Calculated properties

Task: estimate the RPBE result for the (112̄1) facet of Pd₂Au₃In₃ (space group P6̄2m, no. 189) (remark: relaxed again to a volume 9% larger than its try's).
Answer: RPBE adsorption energy of CO -0.69 eV, RPBE adsorption energy of COOH 0.02 eV and difference in adsorption energies ΔΔE_ads(CO − COOH) at the RPBE level -0.71 eV